- a free-standing (100) film of 8 cation layers cut from tetragonal (P42/nmc) HfO2, indexed on a 3.6 × 3.6 × 5.2 Å cell, at +3% biaxial strain, bare: r2SCAN+rVV10 (remark: not checked against measurements; the film left that phase as it relaxed, and what it became depends on the search) excess energy per surface area (mean of both faces, relative to the equally strained crystal) 1.637 J/m², energy relative to the bulk monoclinic (P21/c) phase without strain 678.3 meV per cation, magnitude of the difference between its faces' vacuum levels 0.00 eV
- dissociative electron capture by gaseous BFI₂ to give BFI + I⁻: CCSD(T)//ωB97X-D3(BJ) (remark: not checked against measurements) thermochemical threshold energy at 0 K 0.38 eV